Calculated properties

Calculations on the SiH₃F adsorbate on the Si termination of HfSi(210) (axis convention b < c < a) with RPBE//rev-vdW-DF2 (remark: the same calculation in rev-vdW-DF2 missed its lab check on binding energies) yield a harmonic free energy of adsorption at 10 Pa (200 °C) of 0.48 eV, a harmonic free energy of adsorption at 10 Pa (300 °C) of 0.73 eV and a harmonic free energy of adsorption at 10 Pa (400 °C) of 0.98 eV.
Calculations on Ru(EtCp)2 adsorbed on Al/Ru-terminated RuAl(110) with r²SCAN+rVV10//rev-vdW-DF2 (remark: the same calculation in rev-vdW-DF2 missed its lab check on binding energies; the slab's lower magnetic state isn't used) yield a harmonic free energy of adsorption at 10 Pa (200 °C) of -0.17 eV, a harmonic free energy of adsorption at 10 Pa (300 °C) of 0.12 eV and a harmonic free energy of adsorption at 10 Pa (400 °C) of 0.40 eV.
Calculations on SiBrI3 adsorbed on Si-terminated ZrSi2(021) (axes c < a < b) with rev-vdW-DF2 (remark: this method missed its lab check on binding energies; an adsorbed state has a lower form, perhaps behind a barrier; some starts fell apart, so it may be short-lived) yield a harmonic free energy of adsorption at 10 Pa (200 °C) of 0.31 eV, a harmonic free energy of adsorption at 10 Pa (300 °C) of 0.57 eV and a harmonic free energy of adsorption at 10 Pa (400 °C) of 0.82 eV.
With rev-vdW-DF2, we obtain for Al(C₂H₅)I₂ adsorbed on Al/Cu-terminated θ-CuAl₂(101) (remark: this method missed its lab check on binding energies; some starts fell apart, so it may be short-lived) a harmonic free energy of adsorption at 10 Pa (200 °C) of -0.48 eV, a harmonic free energy of adsorption at 10 Pa (300 °C) of -0.21 eV and a harmonic free energy of adsorption at 10 Pa (400 °C) of 0.06 eV.
Calculations on NH₃(ads) on Rh(100) with rev-vdW-DF2 (remark: this method missed its lab check on binding energies) yield a harmonic free energy of adsorption at 10 Pa (200 °C) of -0.07 eV, a harmonic free energy of adsorption at 10 Pa (300 °C) of 0.14 eV and a harmonic free energy of adsorption at 10 Pa (400 °C) of 0.35 eV.
Calculations on Al(CH3CH(CH2)CH3)2I adsorbed on Al/Cu-terminated η2-CuAl(001) (axes b < c < a) with rev-vdW-DF2 (remark: this method missed its lab check on binding energies) yield a harmonic free energy of adsorption at 10 Pa (200 °C) of -0.48 eV, a harmonic free energy of adsorption at 10 Pa (300 °C) of -0.18 eV and a harmonic free energy of adsorption at 10 Pa (400 °C) of 0.12 eV.
Calculations on the cyclo[C(CO)CHCHCHCH] surface species on iridium (100) with RPBE//rev-vdW-DF2 (remark: the same calculation in rev-vdW-DF2 missed its lab check on binding energies) yield a harmonic free energy of adsorption at 10 Pa (200 °C) of -0.97 eV, a harmonic free energy of adsorption at 10 Pa (300 °C) of -0.67 eV and a harmonic free energy of adsorption at 10 Pa (400 °C) of -0.38 eV.
With optB88-vdW//rev-vdW-DF2, we obtain for Ni(CH2CHCH2)Cp adsorbed on Al-terminated Ni2Al3(10-11) (remark: the same calculation in rev-vdW-DF2 missed its lab check on binding energies) a harmonic free energy of adsorption at 10 Pa (200 °C) of 0.03 eV, a harmonic free energy of adsorption at 10 Pa (300 °C) of 0.31 eV and a harmonic free energy of adsorption at 10 Pa (400 °C) of 0.58 eV.
Calculations on BH2N(C(CH3)(NCH3))(CH3) adsorbed on Ru(10-11) with RPBE//rev-vdW-DF2 (remark: the same calculation in rev-vdW-DF2 missed its lab check on binding energies; a lower, chelated state may have been missed) yield a harmonic free energy of adsorption at 10 Pa (200 °C) of -0.14 eV and a harmonic free energy of adsorption at 10 Pa (300 °C) of 0.19 eV.
With optB88-vdW//rev-vdW-DF2, we obtain for AlH₂(CH₃O) on aluminum-terminated D0₂₃-structured ZrAl₃(110) (remark: the same calculation in rev-vdW-DF2 missed its lab check on binding energies) a harmonic free energy of adsorption at 10 Pa (200 °C) of -1.13 eV, a harmonic free energy of adsorption at 10 Pa (300 °C) of -0.86 eV and a harmonic free energy of adsorption at 10 Pa (400 °C) of -0.59 eV.
With r²SCAN+rVV10//rev-vdW-DF2, we obtain for CH₃CH₂CH₃(ads) on Pt(111) (remark: the same calculation in rev-vdW-DF2 missed its lab check on binding energies) a harmonic free energy of adsorption at 10 Pa (200 °C) of 0.51 eV, a harmonic free energy of adsorption at 10 Pa (300 °C) of 0.73 eV and a harmonic free energy of adsorption at 10 Pa (400 °C) of 0.94 eV.
Calculations on SiCl₃OCH(CH₂N(CH₃)₂)(CH₃) adsorbed on Ni/Si-terminated NiSi(010) (axes b < a < c) with rev-vdW-DF2 (remark: this method missed its lab check on binding energies; the surface itself rearranges) yield a harmonic free energy of adsorption at 10 Pa (200 °C) of 0.08 eV, a harmonic free energy of adsorption at 10 Pa (300 °C) of 0.38 eV and a harmonic free energy of adsorption at 10 Pa (400 °C) of 0.67 eV.
Calculations on Al(CH₂CHCH₂)I₂ on Al-terminated NiAl(100) with r²SCAN+rVV10//rev-vdW-DF2 (remark: the same calculation in rev-vdW-DF2 missed its lab check on binding energies) yield a harmonic free energy of adsorption at 10 Pa (200 °C) of -2.41 eV, a harmonic free energy of adsorption at 10 Pa (300 °C) of -2.09 eV and a harmonic free energy of adsorption at 10 Pa (400 °C) of -1.78 eV.
Calculations on Mo(N(CH₃)₂)4 adsorbed on Mo₅Si₃(110) terminated by a plane of Si atoms with rev-vdW-DF2 (remark: this method missed its lab check on binding energies; some starts fell apart, so it may be short-lived) yield a harmonic free energy of adsorption at 10 Pa (200 °C) of -0.67 eV, a harmonic free energy of adsorption at 10 Pa (300 °C) of -0.32 eV and a harmonic free energy of adsorption at 10 Pa (400 °C) of 0.03 eV.
Calculations on the SiH₃N(CH₃)₂–ScSi(010) adsorption system (scandium/silicon surface termination, Miller indices in the c < a < b setting) with r²SCAN+rVV10//rev-vdW-DF2 (remark: the same calculation in rev-vdW-DF2 missed its lab check on binding energies; some starts fell apart, so it may be short-lived) yield a harmonic free energy of adsorption at 10 Pa (200 °C) of -0.44 eV, a harmonic free energy of adsorption at 10 Pa (300 °C) of -0.15 eV and a harmonic free energy of adsorption at 10 Pa (400 °C) of 0.14 eV.
Calculations on SiClI3 adsorbed on Mo/Si-terminated tetragonal MoSi2(110) with rev-vdW-DF2 (remark: this method missed its lab check on binding energies) yield a harmonic free energy of adsorption at 10 Pa (200 °C) of -1.78 eV, a harmonic free energy of adsorption at 10 Pa (300 °C) of -1.51 eV and a harmonic free energy of adsorption at 10 Pa (400 °C) of -1.24 eV.